crystal, space group, system, theory, volume [Å^3/atom]
AuInTe4, "C2/m, no. 12", +1.5% biaxial strain in the (001) plane, HSE06, 31